DFT results

Q: What does r2SCAN on HSE06 geometries give for Pt on Ga's site in zinc-blende GaAs in F-43m (charge +1, spin 1, about Cs symmetry, nucleus: As with 4 Ga at 2.45 to 2.46 Å, 6.2 Å from the atom with the most spin, mean of 2 alike, the higher in isotropic coupling's size of 2 such) (remark: the ground state is unsure; sensitive to the k-mesh)?
A: The quadrupole coupling constant e²qQ/h of ⁷⁵As is 13.0 MHz and the Voronoi atomic spin population ρ is 0.027 electrons.